Calculated properties

Ag₂Pd₉Cr (P4/mmm, No. 123), ferromagnetic
functional: PBEsol
formation energy from the elements: 0.0 eV/atom

ordered Ga₀.₆Al₀.₄As (I4̄m2, No. 119), under biaxial strain of +2% in the (001) plane
functional: r2SCAN
calculated E_g^dir: 1.150 eV
experimental value: Ga0.6Al0.4As (alloy, F-43m): band gap 1.92 eV (film, 296 K, band-edge photoluminescence peak energy, composition by AES)